{"formula": "Ga2AlLi3O6", "sg": "Cm", "case": "(0 1 0) surface, 13.8 Å thick film", "xc": "hybrid DFT (HSE06)", "CBM depth below vacuum [eV]": 3.62}
{"formula": "Al2VCl8", "sg": "C2/c", "case": "neutral antisite vanadium on the Al sublattice, cell size N_atoms = 44", "xc": "r²SCAN+D3(BJ)", "average outward movement of the atoms coordinating the defect site [Å]": 0.086, "greatest distance moved by any host atom [Å]": 0.151}